Computed values

When a calcium atom occupying a silver lattice site in AgBi₂O₃F (P2₁/m) (1/4 substitution) is calculated with r²SCAN, the calculated widest band gap in the vicinity of the Fermi level is 1.847 eV and the calculated energy gap between occupied and unoccupied states is 0.000 eV.

We ran PBE0 on InAl₅Sb₆ (P3m1) and found that its calculated widest band gap in the vicinity of the Fermi level is 2.098 eV and its calculated energy gap between occupied and unoccupied states is 2.098 eV.

We ran DD-r2SCANH on a gallium atom occupying a nickel lattice site in Rb₂CaNiF₆ (Fm3̄m) (1/4 substitution) (remark: doubtful: the moment doesn't fit the electron count, so bands are partly filled on this k-mesh) and found that its calculated widest band gap in the vicinity of the Fermi level is 9.404 eV, its calculated energy gap between occupied and unoccupied states is 0.000 eV, its M_tot per cell is 6 μ_B and its highest spin moment of any atom is 1.865 μ_B.

When Ag₂CdSiS₃Se (Cm) is calculated with r²SCAN, the calculated widest band gap in the vicinity of the Fermi level is 1.229 eV and the calculated energy gap between occupied and unoccupied states is 1.229 eV.